Simulation summary

compound	system	theory	remark	result
the aqueous cleavage of the Si-O bond of Si(OH)2F-OH by H2F3⁻	3 further explicit waters, etchant at 1 mol/L, associative path	r2SCAN-D4/SMD//B3LYP-D4	this method missed its lab check	Gibbs energy of the reactant complex relative to the separated reactants (25 °C) -11.3 kJ/mol; Gibbs energy of the first transition state relative to the separated reactants (Si-F forms, 25 °C) 23.8 kJ/mol; Gibbs energy of the first intermediate relative to the separated reactants (adduct, 25 °C) -7.8 kJ/mol; Gibbs energy of the second transition state relative to the separated reactants (3 H transfers, 25 °C) 4.5 kJ/mol; Gibbs energy of the second intermediate relative to the separated reactants (adduct, 25 °C) 1.2 kJ/mol; Gibbs energy of the third transition state relative to the separated reactants (Si-O breaks, 25 °C) 11.3 kJ/mol
the aqueous cleavage of the Si-O bond of SiF3-OSi(OH)3 (a cluster model of SiO2) by H3PO4	2 further explicit waters, etchant at 1 mol/L, associative path	PBE0-D3(BJ)/SMD//B3LYP-D4	this method missed its lab check	Gibbs energy of the reactant complex relative to the separated reactants (25 °C) 7.5 kJ/mol; Gibbs energy of the first transition state relative to the separated reactants (Si-O forms, 25 °C) 14.7 kJ/mol; Gibbs energy of the first intermediate relative to the separated reactants (adduct, 25 °C) -2.9 kJ/mol; Gibbs energy of the second transition state relative to the separated reactants (Si-O forms, 25 °C) 29.0 kJ/mol; Gibbs energy of the second intermediate relative to the separated reactants (adduct, 25 °C) 21.0 kJ/mol; Gibbs energy of the third transition state relative to the separated reactants (2 H transfers, 25 °C) 49.5 kJ/mol
Si–N bond cleavage by F⁻ in the silicon nitride cluster model SiF3-N(SiH3)2 in aqueous solution	associative pathway, 4 additional explicit waters, etchant concentration 1 mol/L	LC-ωPBE-D3(BJ)/SMD//B3LYP-D4	this method missed its lab check	Gibbs energy of the reactant complex relative to the separated reactants (25 °C) 36.5 kJ/mol; Gibbs energy of the first intermediate relative to the separated reactants (adduct, 25 °C) -24.5 kJ/mol; Gibbs energy of the second transition state relative to the separated reactants (Si-O forms, 25 °C) -1.5 kJ/mol; Gibbs energy of the second intermediate relative to the separated reactants (adduct, 25 °C) -18.6 kJ/mol; Gibbs energy of the third transition state relative to the separated reactants (3 H transfers, 25 °C) 21.4 kJ/mol; Gibbs energy of the third intermediate relative to the separated reactants (adduct, 25 °C) -33.8 kJ/mol
Si–Si bond oxidation by H2O2 in water (Si(OH)3-Si(GeH3)3 cluster model of SiGe)	1 M etchant, +3 explicit H2O, multi-step oxidation	r2SCAN-D4/SMD//B3LYP-D4	this method missed its lab check	Gibbs energy of the reactant complex relative to the separated reactants (25 °C) 13.8 kJ/mol; Gibbs energy of the intermediate relative to the separated reactants (adduct, 25 °C) 54.1 kJ/mol; Gibbs energy of the second transition state relative to the separated reactants (Si-O forms, Si-Si breaks, O-O breaks and 2 H transfers, 25 °C) 50.1 kJ/mol; Gibbs energy of the product complex relative to the separated reactants (25 °C) -500.0 kJ/mol
the aqueous cleavage of the Si-Si bond of Si(OH)2-Si on an edge of a ten-atom cage cut from silicon and capped with H, as on a (100) face (a cluster model of silicon) by HF with H3O⁺	3 further explicit waters, etchant at 1 mol/L, its parts already together, associative path	r2SCAN-D4/SMD//B3LYP-D4	this method missed its lab check	Gibbs energy of the reactant complex relative to the separated reactants (25 °C) 23.5 kJ/mol; Gibbs energy of the first transition state relative to the separated reactants (Si-F forms and 2 H transfers, 25 °C) 71.1 kJ/mol; Gibbs energy of the intermediate relative to the separated reactants (adduct, 25 °C) 60.0 kJ/mol; Gibbs energy of the second transition state relative to the separated reactants (Si-Si breaks and 3 H transfers, 25 °C) 82.9 kJ/mol; Gibbs energy of the product complex relative to the separated reactants (25 °C) -76.2 kJ/mol
aqueous oxidation of the Si-C bond in Si(OH)2F-CH2SiH3, a cluster model of SiC or SiCO, by H2SO5	3 extra explicit H2O, preassociated etchant at 1 mol/L, multistep oxidation	ωB97M-V/C-PCM//B3LYP-D4	this method missed its lab check	Gibbs energy of the reactant complex relative to the separated reactants (25 °C) 19.9 kJ/mol; Gibbs energy of the first transition state relative to the separated reactants (Si-O forms and H transfer, 25 °C) 74.1 kJ/mol; Gibbs energy of the intermediate relative to the separated reactants (adduct, 25 °C) 68.9 kJ/mol; Gibbs energy of the product complex relative to the separated reactants (25 °C) -296.4 kJ/mol
aqueous-phase oxidation of SiH-Si at its Si-Si bond (corner site, H-passivated Si10 cluster, (111) model) by H2O2 with HF	3 additional explicit water molecules, 1 M preassociated etchant, single-step oxidation	LC-ωPBE-D3(BJ)/SMD//B3LYP-D4	this method missed its lab check	Gibbs energy of the reactant complex relative to the separated reactants (25 °C) 24.3 kJ/mol; Gibbs energy of the transition state relative to the separated reactants (2 Si-O bonds form, Si-Si breaks, O-O breaks and 4 H transfers, 25 °C) 156.7 kJ/mol; Gibbs energy of the product complex relative to the separated reactants (25 °C) -438.5 kJ/mol
cleavage of the Si–Si bond in the Si cluster model Si(SiH3)(OH)2-SiH3 by aqueous HF2⁻	no additional explicit waters, 1 M etchant, associative pathway	ωB97M-V/C-PCM//B3LYP-D4	this method missed its lab check; with so few waters the separated reactants lie too high, so the etchant seems too reactive	Gibbs energy of the reactant complex relative to the separated reactants (25 °C) -3.6 kJ/mol; Gibbs energy of the first transition state relative to the separated reactants (Si-F forms, 25 °C) 26.9 kJ/mol; Gibbs energy of the intermediate relative to the separated reactants (adduct, 25 °C) 11.7 kJ/mol; Gibbs energy of the second transition state relative to the separated reactants (Si-Si breaks and 2 H transfers, 25 °C) 26.4 kJ/mol; Gibbs energy of the product complex relative to the separated reactants (25 °C) -135.8 kJ/mol
the aqueous cleavage of the Si-O bond of Si(GeH3)3-OH (a cluster model of SiGe) by water (helped by H3PO4)	3 further explicit waters, etchant at 1 mol/L, associative path	ωB97M-V/SMD//B3LYP-D4	this method missed its lab check	Gibbs energy of the reactant complex relative to the separated reactants (25 °C) 15.4 kJ/mol; Gibbs energy of the first transition state relative to the separated reactants (Si-O forms and 2 H transfers, 25 °C) 76.6 kJ/mol; Gibbs energy of the intermediate relative to the separated reactants (adduct, 25 °C) 70.8 kJ/mol; Gibbs energy of the second transition state relative to the separated reactants (Si-O breaks and 2 H transfers, 25 °C) 74.8 kJ/mol; Gibbs energy of the product complex relative to the separated reactants (25 °C) 17.1 kJ/mol
aqueous-phase reaction Si(CH2OH)(OH)2-OSiH3 + HF breaking the Si-O bond (cluster model of a low-k film or silane monolayer)	associative pathway, 3 additional explicit waters, etchant concentration 1 mol/L	LC-ωPBE-D3(BJ)/SMD//B3LYP-D4	this method missed its lab check	Gibbs energy of the reactant complex relative to the separated reactants (25 °C) 21.2 kJ/mol; Gibbs energy of the first transition state relative to the separated reactants (Si-F forms, 25 °C) 54.2 kJ/mol; Gibbs energy of the first intermediate relative to the separated reactants (adduct, 25 °C) 42.5 kJ/mol; Gibbs energy of the second transition state relative to the separated reactants (2 H transfers, 25 °C) 41.5 kJ/mol; Gibbs energy of the second intermediate relative to the separated reactants (adduct, 25 °C) 39.8 kJ/mol; Gibbs energy of the third transition state relative to the separated reactants (Si-O breaks, 25 °C) 45.5 kJ/mol
the aqueous cleavage of the Si-Si bond of Si(OH)-Si at a corner of a ten-atom cage cut from silicon and capped with H, as on a (111) face (a cluster model of silicon) by NH2O⁻	3 further explicit waters, etchant at 1 mol/L, associative path	ωB97M-V/SMD//B3LYP-D4	this method missed its lab check	Gibbs energy of the reactant complex relative to the separated reactants (25 °C) -26.8 kJ/mol; Gibbs energy of the first transition state relative to the separated reactants (Si-O forms and H transfer, 25 °C) 12.0 kJ/mol; Gibbs energy of the first intermediate relative to the separated reactants (adduct, 25 °C) -13.7 kJ/mol; Gibbs energy of the second intermediate relative to the separated reactants (with the bond broken and a new group on the center, 25 °C) -10.2 kJ/mol; Gibbs energy of the third transition state relative to the separated reactants (H transfer, 25 °C) 8.7 kJ/mol; Gibbs energy of the product complex relative to the separated reactants (25 °C) -86.2 kJ/mol
aqueous reaction of water with the SiGe model cluster Ge(SiH3)(OH)2-SiH3 that breaks the Ge–Si bond	adduct-free direct route in pure H₂O, 2 explicit waters in addition to the reactants	PBE0-D3(BJ)/SMD//B3LYP-D4	this method missed its lab check	Gibbs energy of the reactant complex relative to the separated reactants (25 °C) 11.2 kJ/mol; Gibbs energy of the first transition state relative to the separated reactants (Ge-O forms and Ge-Si breaks, 25 °C) 158.4 kJ/mol; Gibbs energy of the intermediate relative to the separated reactants (with the bond broken and a new group on the center, 25 °C) 151.5 kJ/mol; Gibbs energy of the product complex relative to the separated reactants (25 °C) 0.3 kJ/mol